First-principles data

- scheelite-type BaWO4 (space group I41/a), Bi substituting for W, 1 in 4: BEEF-vdW (remark: doubtful: it includes the strain energy of another functional's geometry) substitutional energy 8.7 eV